Sc5In2N7 (space group R-3m) by MACE-MPA-0 (machine-learned potential) => bulk modulus 179 GPa
GaAlO3 (space group R3c), -2% uniaxial strain along [0001] by PBE (remark: without LO-TO splitting) => ω_max(Γ) 698 cm-1